Simulation summary

| crystal | case | method | remark | result |
|---|---|---|---|---|
| amorphous SiO2 with 4.1 OH per nm² | tetrakis(dimethylamido)molybdenum adsorbed, 1.45 nm² cell, gas at 10 Pa | transition-state theory on r2SCAN+rVV10 | not checked against measurements; one patch of a glass that a learned potential made; the slab has a lower form | log10(θ) at adsorption-desorption equilibrium for the intact molecule, 250 °C, reactions ignored -2.9 |
| a-Si<sub>3</sub>N<sub>4</sub> slab terminated by NH<sub>2</sub> (4.3 nm⁻²) and NH (4.3 nm⁻²) | RuO4 adsorbed on a full inhibitor layer of methanesulfonic acid (bound by MeSO3H + NH2* → CH3SO3* + NH3; 3.4 per nm²), 1.16 nm² cell, gas at 10 Pa | transition-state theory on HSE06-D3(BJ)//r2SCAN+rVV10 | not checked against measurements; one patch of a glass that a learned potential made; the slab has a lower form; with estimated vibrations | log10(θ) at adsorption-desorption equilibrium for the intact molecule, 250 °C, reactions ignored -6.4 |
| clean TiN (100) facet | (1-ethyl-1,4-cyclohexadiene)(ethylbenzene)ruthenium adsorbed on a full inhibitor layer of pyridine (bound by pyridine → C5H4N* + ½ H2; 4.5 per nm²), less one molecule per cell,, 1.78 nm² cell, gas at 10 Pa | transition-state theory on optB88-vdW//r2SCAN+rVV10 | not checked against measurements; its electronic state is in doubt; with estimated vibrations | log10(θ) at adsorption-desorption equilibrium for the intact molecule, 250 °C, reactions ignored -8.4 |
| bare Cu(111) slab | CF3COOH adsorbed, 0.88 nm² cell, gas at 10 Pa | transition-state theory on optB88-vdW//r2SCAN+rVV10 | not checked against measurements | log10(θ) at adsorption-desorption equilibrium for the intact molecule, 250 °C, reactions ignored -8.8 |
| bare Ru(0001) slab | tetrakis(ethylmethylamido)hafnium adsorbed on a full inhibitor layer of butanal (bound by butanal → C4H7O* + ½ H2; 3.8 per nm²), less one molecule per cell,, 1.57 nm² cell, gas at 10 Pa | transition-state theory on rev-vdW-DF2//r2SCAN+rVV10 | not checked against measurements; with estimated vibrations | log10(θ) at adsorption-desorption equilibrium for the intact molecule, 250 °C, reactions ignored -8.2 |
| bare Mo(110) slab | MoCl5 adsorbed on a full inhibitor layer of trimethoxy(phenyl)silane (bound by SiPh(OMe)3 → SiC9H13O3* + ½ H2; 1.3 per nm²), 1.54 nm² cell, gas at 10 Pa | transition-state theory on rev-vdW-DF2//r2SCAN+rVV10 | not checked against measurements; with estimated vibrations | log10(θ) at adsorption-desorption equilibrium for the intact molecule, 400 °C, reactions ignored 0.0 |
| amorphous Al<sub>2</sub>O<sub>3</sub> surface bearing 7.2 OH groups per nm² | pentakis(dimethylamido)tantalum adsorbed, 1.11 nm² cell, gas at 10 Pa | transition-state theory on HSE06-D3(BJ)//r2SCAN+rVV10 | not checked against measurements; crowded by its periodic images; includes a rearrangement of the surface; one patch of a glass that a learned potential made; the slab has a lower form | log10(θ) at adsorption-desorption equilibrium for the intact molecule, 250 °C, reactions ignored -3.3 |
| a-WO<sub>3</sub> surface (4.1 OH nm⁻²) representing the native oxide of tungsten | bis(ethylcyclopentadienyl)ruthenium adsorbed on a full inhibitor layer of trimethoxy(propyl)silane (bound by Si(nPr)(OMe)3 + H* → SiC5H13O2* + CH4O; 2.0 per nm²), 1.46 nm² cell, gas at 10 Pa | transition-state theory on rev-vdW-DF2//r2SCAN+rVV10 | not checked against measurements; one patch of a glass that a learned potential made; with estimated vibrations | log10(θ) at adsorption-desorption equilibrium for the intact molecule, 250 °C, reactions ignored -7.9 |
| bare Pt(111) slab | bis(tert-butylimido)bis(dimethylamido)molybdenum adsorbed, 1.07 nm² cell, gas at 10 Pa | transition-state theory on optB88-vdW//r2SCAN+rVV10 | not checked against measurements; its electronic state is in doubt | log10(θ) at adsorption-desorption equilibrium for the intact molecule, 250 °C, reactions ignored 0.0 |
| amorphous Ta<sub>2</sub>O<sub>5</sub> surface bearing 4.7 OH groups per nm² | tricarbonyl(trimethylenemethane)ruthenium adsorbed on a full inhibitor layer of bis(dimethylamino)dimethylsilane (bound by SiMe2(NMe2)2 + H* → SiC4H12N* + C2H7N; 3.1 per nm²), less one molecule per cell,, 1.27 nm² cell, gas at 10 Pa | transition-state theory on optB88-vdW//r2SCAN+rVV10 | not checked against measurements; one patch of a glass that a learned potential made; the slab has a lower form; with estimated vibrations | log10(θ) at adsorption-desorption equilibrium for the intact molecule, 250 °C, reactions ignored -7.8 |
| amorphous TiO<sub>2</sub> surface bearing 4.1 OH groups per nm² | MoO2Br2 adsorbed, 1.46 nm² cell, gas at 10 Pa | transition-state theory on rev-vdW-DF2//r2SCAN+rVV10 | not checked against measurements; one patch of a glass that a learned potential made | log10(θ) at adsorption-desorption equilibrium for the intact molecule, 250 °C, reactions ignored -5.8 |
| bare W(110) slab | bis(ethylbenzene)molybdenum adsorbed on a full inhibitor layer of 3-hexyne (bound by hexyne → C6H9* + ½ H2; 3.4 per nm²), 1.48 nm² cell, gas at 10 Pa | transition-state theory on rev-vdW-DF2//r2SCAN+rVV10 | not checked against measurements; a structure isn't fully relaxed; with estimated vibrations | log10(θ) at adsorption-desorption equilibrium for the intact molecule, 250 °C, reactions ignored -8.1 |
| amorphous HfO2 with 6.7 OH per nm² | HfCl4 adsorbed on a full inhibitor layer of butylphosphonic acid (bound by BuPO3H2 + OH* → PC4H10O3* + H2O; 3.3 per nm²), less one molecule per cell,, 1.19 nm² cell, gas at 10 Pa | transition-state theory on optB88-vdW//r2SCAN+rVV10 | not checked against measurements; one patch of a glass that a learned potential made; with estimated vibrations | log10(θ) at adsorption-desorption equilibrium for the intact molecule, 250 °C, reactions ignored 0.0 |
| hydroxylated monoclinic ZrO2(-111), with 4.5 bridging OH per nm² | H2O adsorbed on a full inhibitor layer of 3-hexyne (bound by hexyne + H* → C6H11*; 3.0 per nm²), 1.33 nm² cell, gas at 10 Pa | transition-state theory on rev-vdW-DF2//r2SCAN+rVV10 | r2SCAN+rVV10 missed its lab check on layers' densities and losses | log10(θ) at adsorption-desorption equilibrium for the intact molecule, 250 °C, reactions ignored -2.4 |
| Si(100)-(2×1), with one H on each dimer atom | tetrakis(ethylmethylamido)hafnium adsorbed, 1.18 nm² cell, gas at 10 Pa | transition-state theory on HSE06-D3(BJ)//r2SCAN+rVV10 | not checked against measurements | log10(θ) at adsorption-desorption equilibrium for the intact molecule, 250 °C, reactions ignored -7.3 |
| amorphous InGaZnO<sub>4</sub> surface bearing 6.9 OH groups per nm² | tetrakis(dimethylamido)hafnium adsorbed, 1.16 nm² cell, gas at 10 Pa | transition-state theory on ωB97M-V//r2SCAN+rVV10 | not checked against measurements; a lower, reacted state exists; one patch of a glass that a learned potential made; the slab has a lower form | log10(θ) at adsorption-desorption equilibrium for the intact molecule, 250 °C, reactions ignored 0.0 |
| clean NiAl (110) facet | Mo(CO)6 adsorbed, 0.92 nm² cell, gas at 10 Pa | transition-state theory on rev-vdW-DF2//r2SCAN+rVV10 | not checked against measurements | log10(θ) at adsorption-desorption equilibrium for the intact molecule, 250 °C, reactions ignored -10.8 |